## B2 CoAl, biaxially strained by +1% in the (111) plane
PBEsol results
remark: without LO-TO splitting
maximum zone-center phonon frequency (no LO-TO splitting): 345 cm^-1

## LuScTi4Co6 (I4/mmm)
rMS-RPBEl results
remark: doubtful: it includes the strain energy of another functional's geometry
formation energy per atom: -0.4 eV per atom

## WRh2Al (P4/mmm, no. 123)
PBEsol results
C13: 189.6 GPa
C33: 376.5 GPa
C44: 178.7 GPa
Voigt-Reuss-Hill Poisson ratio ν_VRH: 0.262
polycrystalline longitudinal elastic wave velocity vl: 6.064 km s⁻¹
transverse sound velocity vt of the polycrystalline aggregate: 3.444 km s⁻¹

## SnHg2TeSSe (P21, no. 4), at 2 GPa
HSE06 results
calculated VBM–CBM gap: 0.0 eV